Ni3CoFe2 (Cmmm, no. 65), (100)-oriented surface, 5.2 Å slab by r2SCAN+rVV10 -> maximum local spin moment 3.274 Bohr magnetons
GaInSe3 (Cmc2_1, no. 36) by HSEsol -> calculated lowest direct band-gap energy E_dir 1.831 eV, hole effective mass (harmonic mean over directions) 0.582 m0
Ba4SiGeO8 (Pm, no. 6) by MACE-MPA-0 (machine-learned potential) -> isotropic shear modulus μ (Hill approximation) 13.74 GPa, Hill-averaged Young's modulus 36.03 GPa, highest Gamma-point phonon wavenumber of the calculated cell 844.0 1/cm, Ba2SiO4–Ba2GeO4 mixing energy (P21/m endmembers as reference) 2.865 meV per atom, VRH Poisson's ratio 0.311, polycrystalline longitudinal sound velocity 3.218 km s⁻¹
In2AlN3 (P3m1), S substituting for N (site 2 of 6), 1 in 18 by MACE-MPA-0 (machine-learned potential) -> substitutional energy 0.31 eV
Sn7Y3 (Cmmm, no. 65), (100)-oriented surface, 4.4 Å slab by PET-OMAD-S (machine-learned potential) -> surface formation energy 0.84 J/m2
In6Se3S2 (C2/m, no. 12), neutral interstitial S, supercell of 33 atoms by LDA -> density of states within about 0.4 eV of the Fermi energy 0.271 states/eV per atom
Sn2ZnBa (C2/c, no. 15), Cu substituting for Zn, 1/8 substitution by PET-OMat-S (machine-learned potential) -> substitutional energy -0.02 eV
CoFe3B2 (Fmm2, no. 42) by MACE-MPA-0 (machine-learned potential) -> isotropic shear modulus μ (Hill approximation) 152.2 GPa, Hill-averaged Young's modulus 374.9 GPa, highest Gamma-point phonon wavenumber of the calculated cell 526.9 1/cm, Fe2B–Co2B mixing energy (I4/mcm endmembers as reference) -12.68 meV per atom, VRH Poisson's ratio 0.232, polycrystalline longitudinal sound velocity 7.522 km s⁻¹
Al5Mn2 (R-3m, no. 166), neutral missing Al atom (11-fold site), supercell of 28 atoms by PBEsol -> average outward relaxation of the first-neighbor shell around the defect -0.177 Å, displacement d_max of the most displaced host atom 0.590 Å
NaPbIrH6 (F-43m), Sb substituting for Pb, 1 in 4 by HSE06 -> calculated largest Eg near the Fermi energy 1.421 eV, calculated occupied-unoccupied gap 0.744 eV, cell spin magnetic moment 1 Bohr magnetons, maximum local spin moment 0.215 Bohr magnetons
AlGa5AsSb5 (Pm, no. 6), Sn substituting for Ga (site 5 of 5), 1/20 substitution by PBEsol+D3(BJ) (remark: doubtful: it includes the strain energy of another functional's geometry) -> substitutional energy 0.57 eV
CuPdHf (P4/nmm, no. 129), neutral interstitial H, supercell of 24 atoms by r2SCAN -> density of states within about 0.4 eV of the Fermi energy 0.278 states/eV per atom
W2NbS3Se3 (Cm, no. 8) by HSE06+D3(BJ) (remark: doubtful: it includes the strain energy of another functional's geometry) -> enthalpy of formation -0.90 eV atom⁻¹
InRh2Zr2 (P4/mbm, no. 127), (100)-oriented surface, 7.5 Å slab by HSE06 -> density of states within about 0.2 eV of the Fermi energy 0.452 states/eV per atom
Sc6FeSe2 (P-62m), (10-10) surface, 6.3 Å film by PET-OMat-S (machine-learned potential) -> surface formation energy 0.54 J/m2
SnFeNb6 (Pm-3, no. 200), Sb substituting for Sn, 1/4 substitution by r2SCAN -> spin polarization near the Fermi level 20.04 %, cell spin magnetic moment 5.997 Bohr magnetons, maximum local spin moment 2.695 Bohr magnetons